compound & space group & case & method & remark & result \\
\hline
V$_{2}$OF$_{5}$ & C2 & -2.4% biaxial strain in the (001) plane & GGA-PBEsol & doubtful: differences from other cells or methods may come from unequal k-meshes, smearings or other settings & maximum spin magnetic moment on a single atom 1.091 μ_B \\
O & P4$_{1}$2$_{1}$2 & - & BEEF-vdW & - & maximum spin magnetic moment on a single atom 0.822 μ_B; energy per atom referenced to the C2/m structure 4.06 meV atom⁻¹ \\